DFT results

Within rev-vdW-DF2, loss of one Br atom from adsorbed SiBrCH3 to the surface, forming SiCH3* and Br*, on Si-terminated WSi2(112) in the tetragonal phase (remark: this method missed its lab check) is found to have an activation barrier from the adsorbed reactant of 0.21 eV.
Al(CH$_3$CH(CH$_2$)CH$_3$)2(MeC(NMe)2)* dissociation to Al(CH$_3$CH(CH$_2$)CH$_3$)(MeC(NMe)2)* + CH$_3$CH(CH$_2$)CH$_3$* on Al/Ni-terminated NiAl(110) (Me-amd: N,N'-dimethylacetamidinate) was studied in rev-vdW-DF2 (remark: this method missed its lab check), where its activation barrier from the adsorbed reactant equals 0.28 eV and its energy of the transition state relative to the gas-phase reactant equals -1.24 eV.
the reaction ScCp2Cl* → ScCp2* + Cl* on Al/Sc-terminated Al3Sc(111) was studied in rev-vdW-DF2 (remark: this method missed its lab check), where its activation barrier from the adsorbed reactant equals 0.23 eV and its energy of the transition state relative to the gas-phase reactant equals -1.17 eV.
the reaction Ir(acac)(CO)2* → Ir(CH3C(O)CC(CH3)O)(CO)2* + H* on Ir(111) (acac: acetylacetonate) was studied in r2SCAN+rVV10//rev-vdW-DF2 (remark: the same calculation in rev-vdW-DF2 missed its lab check), where its activation barrier from the adsorbed reactant equals 0.99 eV and its energy of the transition state relative to the gas-phase reactant equals -2.58 eV.
Within r2SCAN+rVV10//rev-vdW-DF2, hydrogen loss from adsorbed SiHF$_2$ (SiHF$_2$* → SiF$_2$* + H*) on the Si/Ti-terminated C54-TiSi$_2$(131) slab with bulk axes a < b < c (remark: the same calculation in rev-vdW-DF2 missed its lab check) is found to have an activation barrier from the adsorbed reactant of 0.66 eV.
the reaction SiClI2* → SiI2* + Cl* on Ru/Si-terminated CsCl-type RuSi(110) was studied in rev-vdW-DF2 (remark: this method missed its lab check; the saddle is mainly another motion than the bond's breaking), where its activation barrier from the adsorbed reactant equals 1.09 eV.
the loss of one H atom from adsorbed CH$_2$NC to the Rh(111) surface, leaving CHNC* and H* was studied in rev-vdW-DF2 (remark: this method missed its lab check), where its activation barrier from the adsorbed reactant equals 0.70 eV.
the reaction MoCpN(CO)2* → MoCp(CO)2* + N* on Mo(110) was studied in rev-vdW-DF2 (remark: this method missed its lab check; the saddle has no imaginary mode on a rigid slab), where its activation barrier from the adsorbed reactant equals 0.93 eV.